Task: estimate the PBEsol result for FePt3Ni8 (P2/m).
Answer: enthalpy of formation -0.1 eV per atom

Task: estimate the SOGGA result for IrCo3Ni (Imm2) (remark: doubtful: it includes the strain energy of another functional's geometry).
Answer: enthalpy of formation 0.0 eV per atom

Task: estimate the BEEF-vdW result for AuSnBi (I4mm).
Answer: enthalpy of formation 0.0 eV per atom

Task: estimate the PBEsol0 result for HP1-SiS2 (P21/c) (-2.4% uniaxial strain along [001]).
Answer: calculated band gap Eg 4.9 eV

Q: What does SevenNet-0 (machine-learned potential) give for PbCdF4 (P4/mmm)?
A: The mean atomic volume is 16 A^3/atom.

Task: estimate the r2SCAN result for YSn2 (Cmcm).
Answer: calculated band gap Eg 0.0 eV

Task: estimate the HSE12 result for CoPtPd2 (I-4m2).
Answer: net magnetic moment μ 0.8 μ_B/atom

Q: What does PBEsol give for NbZrVS6 (P3m1)?
A: The calculated band gap Eg is 0.0 eV.